Computed values

A surface Cu atom (bonded to O, and to Cl of the adsorbate; 0.7 Å below the adsorbate-free surface's top heavy atom) beside reacted SiH2Cl2 (split into ClH2Si (on Cu and O) and Cl (on Cu)) on bare Cu2O(111) (coverage 0.81 per nm²) was studied in r2SCAN ΔSCF on r2SCAN+rVV10 geometries (remark: its lab check passed, but had no case like this; another termination may be more stable; the surface is metastable, as it has a lower form; includes a rearrangement of the slab; other products may be lower; less sure for a transition metal in a compound), where its core-level Cu 2p3/2 binding-energy shift (relative to the substrate's own line) equals 0.33 eV, its initial-state part of the Cu 2p3/2 shift (relative to the substrate's own line) equals 0.08 eV and its final-state (screening) part of the Cu 2p3/2 shift (relative to the substrate's own line) equals 0.25 eV.